DFT results

According to PET-OMat-S (machine-learned potential), the orthorhombic NbW2MoSi8 (010) surface in Cmmm (film 4.0 angstroms in thickness) has a surface energy of 2.16 J m-2. According to PBEsol, the (0001) facet of rhombohedral silver (Ag) in R-3m (film 21.0 angstroms in thickness) has a surface energy of 0.99 J m-2. In experiments on Ag (Fm-3m), the mean surface energy is 1.14 J/m² (crystal-vapor). According to MACE-MPA-0 (machine-learned potential), the tetragonal Zn2SO (110) surface in P4/mmm (film 4.7 angstroms in thickness) has a surface energy of -0.05 J m-2. According to PBE, the trigonal tellurium (0001) surface in P3_121 (film 9.9 angstroms in thickness) has a surface energy of 0.32 J m-2. At the BKS (force field) level, the (100) facet of stishovite (silica) (film 8.4 angstroms in thickness) shows a surface energy of 3.04 J m-2. As measured, SiO2 (phase not stated) has a mean surface energy of 0.287 J/m². At the PET-OMAD-S (machine-learned potential) level, the (001) surface of tetragonal WSi2 in I4/mmm (11.7 Å film) shows a surface energy of 2.48 J m-2. At the MS2 level, the (110) facet of cubic boron nitride (BN) in F-43m (film 3.8 angstroms in thickness) (remark: doubtful: it includes the strain energy of another functional's geometry) shows a surface energy of 3.33 J m-2. According to r2SCAN, the trigonal NbTaC (11-20) surface in P3m1 (film 6.3 angstroms in thickness) (remark: doubtful: it includes the strain energy of another functional's geometry) has a surface energy of 3.49 J m-2. At the PBEsol level, the tetragonal SrAl4 (100) surface in I4/mmm (film 11.0 angstroms in thickness) shows a surface energy of 0.90 J m-2. At the PBEsol level, the (110) surface of ScAg2Al in Fm-3m (6.9 Å film) shows a surface energy of 1.34 J m-2. According to PET-OMat-S (machine-learned potential), the trigonal CdHgSeTe (11-20) surface in P3m1 (film 4.4 angstroms in thickness) has a surface energy of 0.10 J m-2. At the PBE level, the orthorhombic Co4Cu (001) surface in Immm (film 18.2 angstroms in thickness) (remark: doubtful: it includes the strain energy of another functional's geometry) shows a surface energy of 2.44 J m-2.